First-principles data

Calculations on Cs2PbO3 (space group #36) with GGA-PBE yield a volume of 23.7 Å³ per atom.
With r2SCAN+rVV10, we obtain for spinel CdIn2S4 a density of 4.86 g/cm³, an energy above competing phases of -43 meV/atom and a cohesive energy of 3.52 eV/atom. In experiments on CdIn2S4 (Fd-3m), the density is 4.85 g/cm³ (cadmoindite, given as specific gravity).
With r²SCAN, we obtain for BaMnRuP2 (space group #67) a calculated band gap of 0.00 eV.
Calculations on Be2(PO4)F (space group #9) with r²SCAN yield a magnetic moment of 0.00 μB per atom.
With r2SCAN+U, we obtain for LiMn3O4 (space group #121) a calculated band gap of 0.95 eV.
With r2SCAN+U, we obtain for TiCl2 (space group P-3m1) a magnetic moment of 0.00 μB per atom.
Calculations on Li2Al2SeS3 (space group #7) with r²SCAN yield an electronic permittivity by r2SCAN of 4.13.
With r²SCAN, we obtain for BP3N6 (space group #1) a magnetic moment of 0.00 μB per atom.
With r²SCAN, we obtain for SrCo3B2 (space group #191) a volume of 11.1 Å³ per atom.
With r²SCAN, we obtain for Pm2MgO4 (space group #55) a volume of 13.4 Å³ per atom.
Calculations on MnNiZn (space group #107) with r²SCAN yield a formation energy of -0.21 eV per atom.
With GGA-PBE, we obtain for Ag2MnTe2 (space group #72) a volume of 23.3 Å³ per atom.
With r²SCAN, we obtain for Cs4Sc5S10 (space group #12) a formation energy of -1.93 eV per atom.
With r²SCAN, we obtain for NaGd(CO3)2 (space group #26) a formation energy of -2.26 eV per atom.
With r2SCAN+rVV10, we obtain for Pt2Te2Se (space group #166) a formation energy of -0.40 eV per atom.
Calculations on Co(OH)2F (space group #19) with r2SCAN+U+rVV10 yield a magnetic moment of 0.00 μB per atom.